Computed values

HSE06 predicts that MgGa2HfO6 (R3) has a calculated smallest direct gap of 5.503 eV and a hole mass (harmonic mean over directions) of 2.163 m_e.
OFR2 gives Sc2RuIr (P4/mmm) a volume of 16.2 Å³/atom.
WC gives Mg3Cd3Se2Te4 (P3m1) (biaxial ε∥ = +1%, (0001) plane) a calculated smallest direct gap of 0.865 eV.
PET-MAD-S 1.6 (machine-learned potential) gives MgCd2Zn3O6 (P3m1) a volume of 13.2 Å³/atom.